compound & symmetry & functional & remark & ΔE_f [eV per atom] \\
\hline
monoclinic BrLaO2Sn & Cm & N12 & doubtful: it includes the strain energy of another functional's geometry & -2.27 \\
HfMn3Ga8 & P3m1 & r2SCAN meta-GGA & - & -0.03 \\